r²SCAN+rVV10 predicts that the band of the antisymmetric Hf-Cl stretch of Cl bonded to Hf (one mode per cell) at the reacting site after the step O-H* + HfCl4 → O-HfCl3* + HCl on Si(100)-(2×1) with coadsorbed OH and H (one pair per dimer, all OH along one edge of the dimer row) (cell area 1.2 nm²) (remark: not checked against measurements; this method's intensities are noisy on Si and Ge, and weak ones by twofold or more; the product may have lower forms; less sure, as it couples to atoms that were held) has an infrared intensity (per cell, field normal to the surface) of 17 km/mol.